formula & symmetry & theory & result \\
\hline
La6In2Al & P-62m & r²SCAN & μ_0M_s 0.12 T; spin polarization of the density of states at the Fermi level 87 % \\
Ba$_{2}$RhCu & R3m & r2SCAN+rVV10 & Ba 5d partial density of states at the Fermi level per eV per Ba atom 0.26; Rh 4d partial density of states at the Fermi level per eV per Rh atom 0.30; Cu 3d partial density of states at the Fermi level per eV per Cu atom 0.13 \\
CaPdGe$_{2}$ & Immm & r²SCAN & Bader partial charge averaged over Ca sites 1.40 e; Bader partial charge averaged over Pd sites -0.85 e; Bader partial charge averaged over Ge sites -0.28 e \\
BaPt$_{2}$SnBi & P2$_{1}$/m & r2SCAN+rVV10 & bulk modulus 90 GPa \\